Compound & Case & Method & Remark & E_slab+ads − E_slab − E_ads,free [eV] \\
\hline
SiH2Cl2 on trimethylsilylated α-cristobalite SiO2(101) (2.4 OSiMe3 and 2.4 OH per nm²) & molecular adsorbate, areal density 0.61 nm⁻² & HSE06-D3//r2SCAN+rVV10 & not checked against measurements; distant slab atoms move, so it may depend on the cell's size; one of several forms of this termination & -0.54 \\